First-principles data

r²SCAN run on Dy4NiRh3 (Pmmm, orthorhombic) finished: formation energy = -0.80 eV per atom
r²SCAN run on Mg3Al2Ge3O12 (Ia-3d) finished: formation energy = -2.56 eV per atom